When Re at the bcc Mo Σ9 (114)[11̄0] symmetric tilt GB (replacing Mo at the most open boundary site, coverage of one solute atom per 0.84 nm²) is calculated with r2SCAN (remark: this method missed its lab check), the dopant or impurity segregation energy, bulk Mo substitutional site as zero (negative if trapped) is 0.28 eV.